DFT results

r2SCAN+rVV10 gives C<sub>16</sub>H<sub>16</sub>N<sub>2</sub>O<sub>2</sub>S<sub>2</sub> (C2/c) a mean Bader basin volume (C) of 10.2 Å³, a mean Bader basin volume (H) of 6.3 Å³, a mean Bader basin volume (O) of 17.6 Å³, a mean Bader basin volume (N) of 10.9 Å³ and a mean Bader basin volume (S) of 25.4 Å³.

r2SCAN+rVV10 gives CdTl<sub>3</sub>Cs<sub>3</sub>Br<sub>8</sub> (R-3m) a mean Bader basin volume (Cs) of 39.1 Å³, a mean Bader basin volume (Tl) of 34.1 Å³, a mean Bader basin volume (Cd) of 17.5 Å³ and a mean Bader basin volume (Br) of 40.7 Å³.

r2SCAN+rVV10 predicts that PtPSe4 (C2/m, monoclinic) has a mean Bader basin volume (Pt) of 17.1 Å³, a mean Bader basin volume (P) of 13.7 Å³ and a mean Bader basin volume (Se) of 24.5 Å³.

r2SCAN+rVV10 predicts that BaRb<sub>2</sub>Cs<sub>3</sub>Br<sub>6</sub> (C2/m) has a mean Bader basin volume (Cs) of 42.9 Å³, a mean Bader basin volume (Rb) of 30.0 Å³, a mean Bader basin volume (Ba) of 32.1 Å³ and a mean Bader basin volume (Br) of 48.5 Å³.